First-principles data

crystal  symmetry  case  method  DOS near EF (about ±0.4 eV) [states/eV per atom]
BeFeNiSi  F-43m, cubic  neutral missing Fe atom (v_Fe), supercell size: 32 atoms  PBEsol  0.417